## reaction Ru(PhEt)* → Ru(cyclo[C(CHCH3)CHCHCHCHCH])* + H* on Ru(0001), PhEt: ethylbenzene
harmonic transition-state theory on optB88-vdW//rev-vdW-DF2 results
remark: the same calculation in rev-vdW-DF2 missed its lab check on barriers
log10(k_f/s⁻¹) at 200 °C: 4.7
log10(k_f/s⁻¹) at 300 °C: 6.1
log10(k_f/s⁻¹) at 400 °C: 7.1
log10 of the reverse rate coefficient in s⁻¹ per surface site at 300 °C, for unit coverages of the reacting species: 2.8

## In at the Cu/TiN coincidence phase boundary with (111) planes facing each other and Ti-terminated TiN, one solute atom per 0.66 nm², matched at 4:3 surface cells, rotated by 30°, TiN strained by -2.4% and -2.4%
r2SCAN results
remark: this method missed its lab check; an idealized interface, with no sites tried inside the TiN; the conductor would break within itself first
Δ(2γ_int) per solute atom in the Rice-Wang model, solute on the TiN fracture surface (negative = embrittling): -0.78 eV
W_sep(segregated) − W_sep(clean) per unit area, solute on the TiN fracture surface: -0.19 J/m^2

## Al₂O₃ (amorphous), one Ar atom, at one cell's lowest site, centred 2.51 Å from the nearest atom of the undisturbed glass, closest contact Ar to O 2.69 Å, at rest
r2SCAN+rVV10 results
remark: a learned potential made the glass
Ar Bader charge: -0.04 e
maximum atomic displacement of the glass: 0.22 Å
strain energy of the glass network: 0.17 eV

## monoclinic HfO₂, interstitial H (Hᵢ), net spin 1 μB at charge 0 and 0 μB at charge -1
HSE06 results
remark: one charge is never the lowest (negative U)
configuration-coordinate difference ΔQ between the q = 0 and q = -1 equilibrium geometries: 3.58 amu^½ Å
peak atomic displacement for the 0/-1 charge-state pair: 0.56 Å

## Ir dissolved interstitially in amorphous silicon nitride SiN:H with 20% H, charge +3, Fermi level at mid-gap, mean over cells' lowest sites
HSE06 on r2SCAN geometries results
remark: not checked against measurements; the glass is a bond-switching model; the glass settled further in some cells
E_sol (ref. free Ir atom): -0.68 eV

## clean (100) face of TiN versus amorphous Si₃N₄ carrying 4.3 NH₂ and 4.3 NH groups per square nanometer, initial uptake of (2,4-dimethylpentadienyl)(ethylcyclopentadienyl)ruthenium after the inhibitor pyridine (100 Pa; a full layer wherever it stays), precursor at 10 Pa
transition-state theory on rev-vdW-DF2//r2SCAN+rVV10 (no better than guessing on published processes) results
remark: this method missed its lab check on sticking probabilities; first steps on ideal surfaces, not a film's selectivity; one patch of a glass that a learned potential made; the slab has a lower form; this approach missed its lab check on selectivity; uptake on Si3N4 may be too low; uptake on TiN(100) may be too low
base-10 logarithm of the TiN(100)-to-Si₃N₄ uptake rate ratio at 250 °C: -58.8
base-10 logarithm of the TiN(100)-to-Si₃N₄ uptake rate ratio at 350 °C: -50.3

## α-cristobalite SiO₂(101) at a single-silanol coverage of 4.9 groups/nm², etch step (*O)3Si(CH3) + HF(g) → (*O)2SiF(CH3) + *OH (HF breaking the Si-O back bond), 1.63 nm² cell
r2SCAN+rVV10 results
remark: charges from the smooth valence density
Bader charge of the reacting Si atom at the transition state: 3.12 e
Bader charge of the reacting O atom at the transition state: -1.55 e
Bader charge of the reacting F atom at the transition state: -0.82 e
Bader charge of the reacting H atom at the transition state: 0.70 e

## reaction step RhCl₃* + Al(N(CH₃)₂)2* → RhCl₂* + Al(N(CH₃)₂)2Cl* on RhAl(110) with both Al and Rh in the terminating layer
optB88-vdW//rev-vdW-DF2 results
remark: the same calculation in rev-vdW-DF2 missed its lab check; the path may rise further; only an estimate, as no saddle converged
E_TS − E_IS, with the reactants adsorbed separately as the initial state: 0.21 eV

## slab model of the monoclinic ZrO₂ (010) surface (P21/c, free-standing, 8 cation layers), bare
PBEsol on r2SCAN+rVV10 geometries results
remark: not checked against measurements
E_surf (mean of both faces): 1.35 J/m^2
total energy relative to the bulk m-phase (P21/c): 282.2 meV per cation
absolute value of the vacuum-level discontinuity across the film: 0.00 eV

## zinc-blende GaAs (F-43m), B on Ga's site, charge 0
r2SCAN results
remark: such values missed their lab check; one k-point can split like atoms by about 0.3 eV
As 3d binding-energy shift from the defect-free crystal in the initial-state approximation (average of 4 atoms 2.2 Å from the defect center): 0.23 eV

## HfSi (Pnma), jump of one host Si atom into a neighboring Si vacancy, 3.63 Å jump with fractional vector 0.5, 0, -0.22
RPBE results
remark: not checked against measurements
migration energy E_m: 3.20 eV

## bixbyite In₂O₃, complex formed by interstitial H and a vacancy on the O sublattice (Hᵢ–V_O), net spin 0 μB at charge +3 and 1 μB at charge +2
HSE06 results
remark: one charge is never the lowest (negative U); the pair isn't bound at some charges; the host also self-traps holes; such energies were too low in their lab check
vertical luminescence energy for valence-band hole capture, initial defect charge +2: 1.76 eV

## nitrogen substituting for oxygen in amorphous indium gallium zinc oxide (In:Ga:Zn = 3:2:1), at an O site originally bonded to Ga at 1.87 Å, Zn at 2.04 Å, Zn at 2.09 Å, In at 2.10 Å
r2SCAN results
remark: a learned potential made the glass; not checked against measurements, and a related check on crystals missed; one site in one model
ΔE for filling V_O with ½N₂ (q = 0 → -1, E_F = E_CBM, negative if favorable): 0.15 eV
ΔE for filling V_O with ½N₂ (q = +2 → -1, E_F = E_CBM, negative if favorable): 0.56 eV

## β-Si₃N₄(0001) (6.0 NH₂/nm², 6.0 NH/nm²), N atom (in BCl2H5HfN3; bonded to 2 H, B and Hf) of the adsorbed product of the step Hf-N-H* + BCl3 → Hf-N-BCl2* + HCl (earlier: HfCl4 binds at N-H and loses Cl as HCl, then NH3 replaces the grafted group's Cl with NH2, releasing HCl (three times)), coverage 0.67 per nm²
r2SCAN ΔSCF on r2SCAN+rVV10 geometries results
remark: its lab check passed, but had no case like this; the product may have lower forms
nitrogen 1s ionisation energy referred to the adsorbate-free surface's vacuum level after calibration against a single measured line: 402.46 eV
N 1s relative binding energy (substrate line set to zero): 2.04 eV
initial-state term of ΔE_B(N 1s) relative to the substrate line: 1.00 eV
ΔBE_final(N 1s) vs. substrate peak: 1.04 eV

## ferroelectric orthorhombic (Pca2_1) ZrO₂ with 1.56% uncompensated oxygen vacancies (per O site), (111) film at 0% biaxial strain, Zr32O63 cell, single domain, axis 1 the long one and 3 along the polarization as counted from fluorite
LDA results
remark: not checked against measurements
d33,eff of a clamped film along the film normal: -1.90 pm/V

## SiH₂Si⁺ formation from gas-phase Si₂H₃ (e⁻ + Si₂H₃ → SiH₂Si⁺ + H + 2e⁻), parent molecule: disilenyl radical
CCSD(T)//ωB97X-D3(BJ) results
remark: not checked against measurements
thermochemical onset at 0 K: 10.58 eV

## amorphous phase of In-Ga-Zn-O with 2:2:1 cation stoichiometry, In atom (bonded to 6 O at 2.05 to 2.41 Å), defect-free, quenched sample 8
r2SCAN with semicore states results
remark: such values missed their lab check, which had only other elements; a learned potential made the glass
¹¹⁵In quadrupolar coupling constant C_Q: -271 MHz

## MoOI₂ adsorbed on Mo(110) already carrying 10.7 O adatoms per square nanometre, 1.12 nm² cell
rev-vdW-DF2 results
remark: the layer rearranges into a higher form than its reference, and a lower one may exist; an adsorbed state may be short-lived; the layer has a lower arrangement that the search missed
net Bader charge of the adsorbate: -0.64 e
adsorption-induced work function change: -0.56 eV
ω_max of the adsorbate (harmonic): 539 cm⁻¹

## amorphous phase of In-Ga-Zn-O with 1:4:1 cation stoichiometry, Ga atom (bonded to 4 O; 2.84 Å from the defect) at an O vacancy holding one H (charge +1; as H on metal; the missing O was bonded to 3 Ga; nearest metals Ga at 1.8 Å, Ga at 2.0 Å, Ga at 2.1 Å, Ga at 2.8 Å and Ga at 3.4 Å)
LAK on r2SCAN geometries results
remark: such values missed their lab check; a learned potential made the glass
gallium-71 quadrupolar coupling C_Q: -15.4 MHz

## gaseous Ge(acac)2, acac: acetylacetonato
PBE0-D3(BJ) results
shortest centre–ligand Ge–O bond length: 1.951 Å
d_max(Ge-O), center to ligand: 2.171 Å
central Ge atomic charge from intrinsic atomic orbitals: 0.84 e
q_Bader(Ge), central atom: 1.41 e

## Si(100)-(2×1):Cl with one Cl on each dimer atom, etch step (*Ge)2SiCl2 + HCl(g) → (*Ge)SiCl3 + *GeH (HCl breaking the Si-Ge back bond; once the site has reacted with 1 Cl2; Ge in place of two of the site's Si neighbours), 1.18 nm² cell
RPBE//r2SCAN+rVV10 results
remark: r2SCAN+rVV10 missed its lab check on barriers; a lower path may exist; includes the strain of a crowded layer
activation energy from the adsorbed state: 2.25 eV
ΔE_TS (relative to the separated reactants): 2.34 eV
reverse activation barrier, E_a,rev: 1.67 eV
max_(i<j) (E_j − E_i) along the reaction path: 2.34 eV

## otherwise H-covered Si(110), reaction SiH2CH3* + H* → SiH2* + CH4(g) (elimination from an adsorbed fragment; the group's CH3 leaves with the other site's H) at two bonded surface atoms (Ge-SiH2CH3 and Ge-H), 1.25 nm² cell
r2SCAN+rVV10 results
remark: not checked against measurements; the path's product lies well above the lowest
energy of the separated products relative to the initial state: 1.79 eV
reaction energy (to the adsorbed products, before desorption): 1.65 eV
desorption energy of the gas-phase product: 0.14 eV

## amorphous In-Ga-Zn oxide (In:Ga:Zn = 5:1:6), O atom (bonded to 1 In and 2 Zn; 2.80 Å from the defect) at an O vacancy holding one H (charge +1; as H on metal; the missing O was bonded to 2 In and 2 Zn; nearest metals Zn at 1.9 Å, In at 2.0 Å, In at 2.2 Å, Zn at 2.4 Å and Zn at 3.0 Å)
HSE06 on r2SCAN geometries results
remark: such values missed their lab check; a learned potential made the glass
C_Q(¹⁷O): 3.88 MHz

## Hf₀.₅Zr₀.₅O₂, tetragonal, S.G. P42/nmc, 12.5% of cation sites occupied by Ce, stress-free, one quasi-random Hf14Zr14Ce4O64 cell
r2SCAN+rVV10 results
remark: this method missed its lab check
energy relative to the polar orthorhombic Pca2_1 phase: 30.6 meV per formula unit

## BH₂OC(CH₃)(CHC(CH₃)(O))* → BHOC(CH₃)(CHC(CH₃)(O))* + H* on Ni(111)
harmonic transition-state theory on r2SCAN+rVV10//rev-vdW-DF2 results
remark: the same calculation in rev-vdW-DF2 missed its lab check on barriers
log10(k_f/s⁻¹) at 200 °C: 12.2
log10(k_f/s⁻¹) at 300 °C: 12.4
log10(k_f/s⁻¹) at 400 °C: 12.6
log10 of the reverse rate coefficient in s⁻¹ per surface site at 300 °C, for unit coverages of the reacting species: 9.7
common logarithm of the reaction probability per molecule striking the surface from the gas at 300 °C: 0.0

## an isolated pair of neutral Lu and Pt atoms, lowest electronic state found, spin-unrestricted
scalar-relativistic r2SCAN results
S² expectation value at an internuclear distance of 1 Å: 0.77
S² expectation value at an internuclear distance of 1.1 Å: 0.76
S² expectation value at an internuclear distance of 1.2 Å: 0.76
S² expectation value at an internuclear distance of 1.3 Å: 0.75
S² expectation value at an internuclear distance of 1.4 Å: 0.75
S² expectation value at an internuclear distance of 1.5 Å: 0.75

## atomic Si adsorbed on Ru/Si-terminated CsCl-type RuSi(110)
rev-vdW-DF2 results
remark: this method missed its lab check
E_f (vs. SiH₄(g), H₂(g)): -0.08 eV

## bare TiN(100) + 2.8 O/nm², recoil ejection of O from the surface, kick along the outward normal to the O atom, which has 1 O-Ti bond to the surface and is outermost, 0.71 nm² cell at 0 K
r2SCAN molecular dynamics results
remark: not checked against measurements
outward kinetic energy of the emitted oxygen atom far from the surface, estimated for a recoil of 8.037 eV: 0.12 eV
outward kinetic energy of the emitted oxygen atom far from the surface, estimated for a recoil of 10.28 eV: 2.71 eV

## cubic HfN (Fm3̄m), substitutional Li on the Hf site (Li_Hf)
r2SCAN results
Bader charge on Li: 0.89 e
μ(Li): 0.0 μB
relaxation volume: -3.0 Å^3
shortest lithium-nitrogen distance: 2.28 Å

## polar orthorhombic (Pca21) ZrO₂ with Ti on 12.5% of the cation sites, (111) film at -2% biaxial strain, one quasi-random Zr28Ti4O64 cell, single domain, axis 1 the long one and 3 along the polarization as counted from fluorite
r2SCAN+rVV10 results
remark: not checked against measurements
d33,eff of a clamped film along the film normal: -3.93 pm/V

## a-InGaZnO₄, Ga atom (with a share of the trapped electrons; neighbours O at 1.88, 1.93 and 1.97 Å; nearest metal Ga at 3.12 Å; 1.76 Å from the defect) at an O vacancy (charge 0; the missing O was bonded to 1 In and 3 Ga; nearest metals Ga at 1.8 Å, Ga at 2.3 Å, Ga at 2.3 Å, In at 2.4 Å and Ga at 3.6 Å)
r2SCAN results
remark: such values missed their lab check; a learned potential made the glass; it may ionize in a larger cell
gallium-71 quadrupolar coupling C_Q: 10.7 MHz
EFG asymmetry parameter η: 0.41

## brookite TiO₂ with 2 Bi substituting for Ti and 1 O vacancy per 8 formula units, lowest arrangement found, stress-free, space group P1
r2SCAN+rVV10 results
remark: not checked against measurements; the brookite cell is partly reconstructed; the brookite cell's phonons weren't tested
average bond length at the Bi sites: 2.331 Å
effective CN of Bi atoms: 5.7
average bond length at the Ti sites: 1.931 Å
effective CN of Ti atoms: 5.3